## OH-covered Cu2O(100) (5.6 bridging OH per nm²), a model for native Cu oxide, reaction Ru(C6H6)(chd) → C12H13Ru* + H* (by C-H scission, and then H2O leaves to the gas, taking the surface's OH with it; Ru(C6H6)(chd) = (benzene)(1,3-cyclohexadiene)ruthenium), 1.43 nm² cell
r2SCAN+rVV10 results
atoms-in-molecules (AIM) charge of the reacting Cu atom at the transition state: 0.55 e
atoms-in-molecules (AIM) charge of the reacting O atom at the transition state: -1.17 e
atoms-in-molecules (AIM) charge of the reacting C atom at the transition state: -0.33 e
atoms-in-molecules (AIM) charge of the reacting H atom at the transition state: 0.36 e

## H-precovered Si(001)-(2×1), reaction site excepted, with one As atom in the subsurface directly under the site, reaction SiHCl3(g) → SiHCl2* + Cl* (dissociative adsorption) at the two atoms of one dimer (bare Si and bare Si), 2.36 nm² cell
transition-state theory on HSE06-D3(BJ)//r2SCAN+rVV10 results
remark: r2SCAN+rVV10 missed its lab check on barriers
common logarithm of the barrier-crossing frequency per free site, in s⁻¹, from the gas at 1 Torr and 400 °C: 2.4
common logarithm of the barrier-crossing frequency per free site, in s⁻¹, from the gas at 1 Torr and 600 °C: 2.1
common logarithm of the barrier-crossing frequency per free site, in s⁻¹, from the gas at 1 Torr and 800 °C: 1.9
common logarithm of the barrier-crossing frequency per free site, in s⁻¹, from the gas at 1 Torr and 1000 °C: 1.8
log k (base 10, s⁻¹) referenced to the adsorbed state, T = 400 °C: 9.4
log k (base 10, s⁻¹) referenced to the adsorbed state, T = 600 °C: 9.9

## Ta (Im-3m, #229), vacancy-mediated jump of one Mg solute atom into an adjacent vacant Ta site, 2.86 Å jump with fractional vector 0.5, 0.5, 0.5
r2SCAN + a wind-force scattering model results
remark: this method missed its lab check; its sign is often wrong in transition metals
electron-wind coefficient K = Z*_wind ρ for current along the jump (negative for a push along the electron flow): 50 μΩ-cm

## ion-pair dissociation of gaseous ScBr into Sc⁺ and Br⁻ by electron impact
PBE0-D3(BJ)//ωB97X-D3(BJ) results
remark: not checked against measurements; a ground state's spin is unsure
thermochemical threshold at 0 K: 7.16 eV

## bare CoSi2(111) slab whose topmost trilayer is Si–Co–Si, surface Si atom (bonded to 3 Co and 2 Si, and to Cl of the adsorbate; level with the adsorbate-free surface's top heavy atom; one of 2 alike) beside intact adsorbed InCl3, coverage 0.91 per nm²
r2SCAN+rVV10 results
remark: at best metastable, as a reacted form is lower
shortest Si–Co bond: 2.26 Å
longest Si–Co bond length: 2.29 Å
minimum Si–Si bond length: 2.55 Å
length of the longest silicon–silicon bond: 2.56 Å
bond length between surface Si and adsorbate Cl: 2.22 Å

## amorphous-phase InGaZnO4, one H2O molecule, at one cell's lowest site, centred 2.01 Å from the nearest atom of the undisturbed glass, closest contact H to O 1.46 Å
rev-vdW-DF2 on r2SCAN+rVV10 geometries results
remark: not checked against measurements; a learned potential made the glass; for the intact gas, which may also react with the glass
E(host + dissolved gas) − E(host) − E(free gas): -0.10 eV

## atomic Cl adsorbed on Si0.5Ge0.5(100)-(2×1), with one H on each dimer atom, coverage 0.82 per nm²
r2SCAN+rVV10 results
remark: one random arrangement of the alloy; a bond of the surface opens
Bader net charge on the adsorbed molecule or its fragments: -0.57 e
adsorbate-induced shift of the vacuum level: 0.25 eV
absolute Hirshfeld spin moment of the adsorbate: 0.08 μ_B

## oxidative addition reaction Rh(acac)(g) + HCl(g) → RhH(acac)Cl(g), acac: acetylacetonate
PBE0-D3(BJ)//ωB97X-D3(BJ) results
remark: the same calculation in ωB97M-V missed its lab check on activation energies; a ground state's spin is unsure
enthalpic barrier at 298 K from infinitely separated reactants along the triplet reaction path: -53.6 kJ mol⁻¹

## monoclinic (P21/c) ZrO2 with La on 12.5% of the cation sites and compensating vacancies on 3.12% of the O sites, with the dopants filling adjacent cation planes in turn, normal to the polar phase's b axis, stress-free, Zr28La4O62 cell
r2SCAN+rVV10 results
lattice angle β: 97.3 degrees
average volume per cation: 36.25 Å³

## GaAs (F-43m, #216), (111) CTB, a rotation twin, with 2×10²⁰ free holes per cm³
r2SCAN results
normal displacement across the fault (positive for expansion): 0.023 Å

## methyl-terminated OSG (SiCOH) with Me/Si = 1.0 (Si22C22O33H66 cell), one H2O molecule
r2SCAN on r2SCAN+rVV10 geometries results
remark: not checked against measurements; the glass is a bond-switching model
dissolution energy at the most favourable site (referenced to the free gas, negative for binding, 5-cell median): -0.41 eV

## HfI4 adsorbed at the fluorinated (0001) face of α-Al2O3, 15.3 bridging F per square nanometre, coverage 0.73 per nm², intact
r2SCAN+rVV10 results
Bader net charge on the adsorbed molecule or its fragments: 0.06 e
adsorbate-induced shift of the vacuum level: 0.07 eV